{"formula": "HfRuVN3", "sg": "Imm2", "xc": "DFT (LDA)", "density of states within about 0.2 eV of the Fermi energy [states/eV per atom]": 0.430}
{"formula": "ZrMoS4", "sg": "No. 160", "xc": "r²SCAN+D3(BJ)", "density of states within about 0.2 eV of the Fermi energy [states/eV per atom]": 0.306}
{"formula": "MgPtPdSn", "sg": "No. 216", "xc": "DFT-HSE06", "density of states within about 0.2 eV of the Fermi energy [states/eV per atom]": 0.285, "Fermi velocity averaged over the Fermi surface [10⁵ m/s]": 11.84, "G_VRH [GPa]": 40.12, "Young's modulus (Voigt–Reuss–Hill average) [GPa]": 109.6, "elastic constant C11 [GPa]": 159.6, "elastic constant C12 [GPa]": 124.9}
{"formula": "SrAu2Al", "sg": "No. 166", "case": "fixed SrPt2Al cell", "xc": "r²SCAN+SOC", "density of states within about 0.2 eV of the Fermi energy [states/eV per atom]": 0.409, "Fermi velocity averaged over the Fermi surface [10⁵ m/s]": 7.206}
{"formula": "BaLaCuO4", "sg": "No. 107", "case": "+1% (001) biaxial strain", "xc": "DFT (LDA)", "density of states within about 0.2 eV of the Fermi energy [states/eV per atom]": 0.260}
{"formula": "ZnPd2Al4", "sg": "No. 65", "xc": "DFT-HSE06", "density of states within about 0.2 eV of the Fermi energy [states/eV per atom]": 0.172}
{"formula": "MgAuGa", "sg": "No. 216", "xc": "HISS", "density of states within about 0.2 eV of the Fermi energy [states/eV per atom]": 0.332, "Fermi velocity averaged over the Fermi surface [10⁵ m/s]": 12.19}
{"formula": "Ca3Ag2Zn", "sg": "No. 65", "xc": "WC", "density of states within about 0.2 eV of the Fermi energy [states/eV per atom]": 0.783}